Calculations on KNaTiCl6 (P21) (temperature: 300) with Boltzmann equation in r²SCAN+U+rVV10 yield a mean fractional linewidth ⟨Γ/ω⟩ at T = 300 K from the r2SCAN+U phonon Boltzmann equation of 14.97 %. With Boltzmann equation in r²SCAN+U, we obtain for Mo2O3 (molybdenum sesquioxide) (R-3c, no. 167) (temperature: 300, grain: 20) a mean fractional linewidth ⟨Γ/ω⟩ at T = 300 K from the r2SCAN+U phonon Boltzmann equation of 0.80 % and an off-diagonal share of the phonon thermal conductivity at 300 K in an r2SCAN+U BTE calculation of 0.76 %. Calculations on Cr2MnNiO6 (R3, no. 146) (temperature: 300) with Boltzmann equation in r²SCAN+U yield a mean fractional linewidth ⟨Γ/ω⟩ at T = 300 K from the r2SCAN+U phonon Boltzmann equation of 0.60 % and an off-diagonal share of the phonon thermal conductivity at 300 K in an r2SCAN+U BTE calculation of 0.69 %. With Boltzmann equation in r²SCAN+U, we obtain for PdCu2O3 (C2/c, no. 15) (temperature: 300) a mean fractional linewidth ⟨Γ/ω⟩ at T = 300 K from the r2SCAN+U phonon Boltzmann equation of 0.58 % and an off-diagonal share of the phonon thermal conductivity at 300 K in an r2SCAN+U BTE calculation of 0.61 %. Calculations on NiMgO2 (R-3m, no. 166) (temperature: 300) with Boltzmann equation in r²SCAN+U yield a mean fractional linewidth ⟨Γ/ω⟩ at T = 300 K from the r2SCAN+U phonon Boltzmann equation of 1.08 % and an off-diagonal share of the phonon thermal conductivity at 300 K in an r2SCAN+U BTE calculation of 1.04 %. Calculations on NiMg4O5 (P6_3/mmc, no. 194) (temperature: 300) with Boltzmann equation in r²SCAN+U yield a mean fractional linewidth ⟨Γ/ω⟩ at T = 300 K from the r2SCAN+U phonon Boltzmann equation of 0.92 % and an off-diagonal share of the phonon thermal conductivity at 300 K in an r2SCAN+U BTE calculation of 5.07 %. Calculations on VSiO3 (R-3, no. 148) (temperature: 300) with Boltzmann equation in r²SCAN+U yield a mean fractional linewidth ⟨Γ/ω⟩ at T = 300 K from the r2SCAN+U phonon Boltzmann equation of 0.74 % and an off-diagonal share of the phonon thermal conductivity at 300 K in an r2SCAN+U BTE calculation of 1.11 %. Calculations on Cs2MnO4 (Pnma) (temperature: 300) with Boltzmann equation in r²SCAN+U yield a mean fractional linewidth ⟨Γ/ω⟩ at T = 300 K from the r2SCAN+U phonon Boltzmann equation of 38.1 %. Calculations on Ni(NO3)2 (nickel(II) nitrate) (Pa-3, no. 205) (temperature: 300) with Boltzmann equation in r²SCAN+U yield a mean fractional linewidth ⟨Γ/ω⟩ at T = 300 K from the r2SCAN+U phonon Boltzmann equation of 3.87 % and an off-diagonal share of the phonon thermal conductivity at 300 K in an r2SCAN+U BTE calculation of 23.33 %. With Boltzmann equation in r²SCAN+U, we obtain for 2H delafossite cuprous chromite (temperature: 300) a mean fractional linewidth ⟨Γ/ω⟩ at T = 300 K from the r2SCAN+U phonon Boltzmann equation of 0.80 % and an off-diagonal share of the phonon thermal conductivity at 300 K in an r2SCAN+U BTE calculation of 0.33 %. Calculations on PdCuO2 (I4_122, no. 98) (temperature: 300) with Boltzmann equation in r²SCAN+U yield a mean fractional linewidth ⟨Γ/ω⟩ at T = 300 K from the r2SCAN+U phonon Boltzmann equation of 0.53 % and an off-diagonal share of the phonon thermal conductivity at 300 K in an r2SCAN+U BTE calculation of 0.33 %. Calculations on NiMg11O12 (P4/mmm, no. 123) with Boltzmann equation in r²SCAN+U yield a mean fractional linewidth ⟨Γ/ω⟩ at T = 300 K from the r2SCAN+U phonon Boltzmann equation of 0.77 %. Calculations on PtCuO2 (I-4m2, no. 119) (temperature: 300, grain: 50) with Boltzmann equation in r²SCAN+U yield a mean fractional linewidth ⟨Γ/ω⟩ at T = 300 K from the r2SCAN+U phonon Boltzmann equation of 0.60 %. Calculations on Mn7Co3O11 (P2_1, no. 4) (temperature: 300) with Boltzmann equation in r²SCAN+U yield a mean fractional linewidth ⟨Γ/ω⟩ at T = 300 K from the r2SCAN+U phonon Boltzmann equation of 2.58 % and an off-diagonal share of the phonon thermal conductivity at 300 K in an r2SCAN+U BTE calculation of 18.37 %. With Boltzmann equation in r²SCAN+U, we obtain for Ta2VO6 (P42/mnm) (temperature: 300, grain: 50) a mean fractional linewidth ⟨Γ/ω⟩ at T = 300 K from the r2SCAN+U phonon Boltzmann equation of 1.99 % and an off-diagonal share of the phonon thermal conductivity at 300 K in an r2SCAN+U BTE calculation of 5.23 %. Calculations on Mo2WO6 (P-31m, no. 162) (temperature: 300) with Boltzmann equation in r²SCAN+U yield a mean fractional linewidth ⟨Γ/ω⟩ at T = 300 K from the r2SCAN+U phonon Boltzmann equation of 0.95 % and an off-diagonal share of the phonon thermal conductivity at 300 K in an r2SCAN+U BTE calculation of 0.91 %. Calculations on Pd3CuO4 (Pnnm, no. 58) (temperature: 300) with Boltzmann equation in r²SCAN+U yield a mean fractional linewidth ⟨Γ/ω⟩ at T = 300 K from the r2SCAN+U phonon Boltzmann equation of 0.40 % and an off-diagonal share of the phonon thermal conductivity at 300 K in an r2SCAN+U BTE calculation of 1.00 %. With Boltzmann equation in r²SCAN+U, we obtain for Ni2NaKO4 (P1, no. 1) (temperature: 300) a mean fractional linewidth ⟨Γ/ω⟩ at T = 300 K from the r2SCAN+U phonon Boltzmann equation of 2.70 % and an off-diagonal share of the phonon thermal conductivity at 300 K in an r2SCAN+U BTE calculation of 30.00 %.